Calculations on the reaction Br2* → 2 Br* on Mo/Si-terminated tetragonal MoSi2(110) with optB88-vdW//rev-vdW-DF2 (remark: the same calculation in rev-vdW-DF2 missed its lab check; no saddle, as the path falls straight to the products; a reactant or product has no intact minimum) yield a highest energy on the proposed pathway, relative to the vapor-phase reactant of -1.62 eV.

Calculations on the reaction Mo(CH2CHCH2)4* → Mo(CH2CHCH2)3* + CH2CHCH2* on Mo(110) precovered with 2.9 CH2CHCH2 per nm² (1.75 nm² cell) with rev-vdW-DF2 (remark: this method missed its lab check on clean surfaces' barriers; the layer rearranges into a higher form than its reference, and a lower one may exist; the search may have missed a lower arrangement of the layer; any barrier to entering the layer is left out; no saddle, and the path may rise further) yield a highest energy on the proposed pathway, relative to the vapor-phase reactant of -0.58 eV.

With optB88-vdW//rev-vdW-DF2, we obtain for RuF5* dissociation to RuF4* + F* on the Ru/Si termination of CsCl-type RuSi(110), F-precovered at 10.3 nm⁻² (lateral cell area: 0.97 nm²) (remark: the same calculation in rev-vdW-DF2 missed its lab check on clean surfaces' barriers; the layer has a lower arrangement that the search missed; the surface itself rearranges; counts from the reactant's rearranged layer; the top may be too high, as its layer is in a higher form than the reactant's; the search may have missed a lower arrangement of the layer; may include a further rebuilding of the surface; the layer is metastable; any barrier to entering the layer is left out; no saddle was found on the path) a highest energy on the proposed pathway, relative to the vapor-phase reactant of -3.77 eV.

With r2SCAN+rVV10//rev-vdW-DF2, we obtain for the elementary step SiH4* → SiH3* + H* on Cl-covered Rh(211) with 5.6 preadsorbed Cl atoms per nm² (lateral cell area: 1.07 nm²) (remark: the same calculation in rev-vdW-DF2 missed its lab check on clean surfaces' barriers; any barrier to entering the layer is left out; no saddle, as the path falls straight to the products; the slab's lower magnetic state isn't used; the top lies below the separated reactants or products) a highest energy on the proposed pathway, relative to the vapor-phase reactant of -0.38 eV.

With optB88-vdW//rev-vdW-DF2, we obtain for the reaction TiBr4* → TiBr3* + Br* on Al-terminated γ-TiAl(110) precovered with 3.7 CH3CH(CH2)CH3 per nm² (lateral cell area: 1.37 nm²) (remark: the same calculation in rev-vdW-DF2 missed its lab check on clean surfaces' barriers; the surface itself rearranges; the layer rearranges into a higher form than its reference, and a lower one may exist; may include a further rebuilding of the surface; getting through the layer probably has a higher barrier; no saddle, as the path falls straight to the products) a highest energy on the proposed pathway, relative to the vapor-phase reactant of -0.57 eV.

With optB88-vdW//rev-vdW-DF2, we obtain for the reaction SiCl4* → SiCl3* + Cl* on Sc/Si-terminated ScSi(010) (axes c < a < b) (remark: the same calculation in rev-vdW-DF2 missed its lab check; it probably has a faster way to split; no saddle, as the path falls straight to the products; a reactant or product has no intact minimum) a highest energy on the proposed pathway, relative to the vapor-phase reactant of -0.53 eV.

Calculations on the surface step Al(C2H5)3(ads) → Al(C2H5)2(ads) + C2H5(ads) on Al/Co-terminated CoAl(110) with a preadsorbed CH2CHCH2 coverage of 2.2 nm⁻² (lateral cell area: 0.91 nm²) with rev-vdW-DF2 (remark: this method missed its lab check on clean surfaces' barriers; no saddle, as the path falls straight to the products) yield a highest energy on the proposed pathway, relative to the vapor-phase reactant of -0.99 eV.

With rev-vdW-DF2, we obtain for SiH3CH3* → SiH2CH3* + H* on W-precovered, Si-terminated tetragonal WSi2(112) (18.5 W/nm²) (lateral cell area: 1.24 nm²) (remark: this method missed its lab check on clean surfaces' barriers; the barrier may be far too high, as the path may not begin at the reactant's lowest pose; the layer is metastable; the barrier may be far too high, as the top wasn't joined to the reactant; no saddle, as the path falls straight to the products) a highest energy on the proposed pathway, relative to the vapor-phase reactant of -2.29 eV.

With optB88-vdW//rev-vdW-DF2, we obtain for the reaction Al(C2H5)3* → Al(C2H5)2* + C2H5* on Al-terminated Al3Ti(110) precovered with 17.9 Ti per nm² (1.4 nm² cell) (remark: the same calculation in rev-vdW-DF2 missed its lab check on clean surfaces' barriers; the program warned about an electronic state; no saddle, and the path may rise further) a highest energy on the proposed pathway, relative to the vapor-phase reactant of -3.54 eV.

Calculations on the elementary step Ir(CH2CHCH2)3* → Ir(CH2CHCH2)2(CH2CHCH)* + H* on O-covered Ir(111) with 5.0 preadsorbed O atoms per nm² (lateral cell area: 1.61 nm²) with RPBE//rev-vdW-DF2 (remark: the barrier may be far too high, as the top wasn't joined to the reactant; the barrier may be too low, as DFT didn't follow the whole path; any barrier to entering the layer is left out; no saddle, as the path falls straight to the products) yield a highest energy on the proposed pathway, relative to the vapor-phase reactant of 1.39 eV.

Calculations on the reaction AlH3(N(CH3)3)* → AlH2(N(CH3)3)* + H* on Al-terminated Al3Ta(110) precovered with 17.9 Ta per nm² (1.4 nm² cell) with optB88-vdW//rev-vdW-DF2 (remark: the same calculation in rev-vdW-DF2 missed its lab check on clean surfaces' barriers; no saddle, as the path falls straight to the products) yield a highest energy on the proposed pathway, relative to the vapor-phase reactant of -3.89 eV.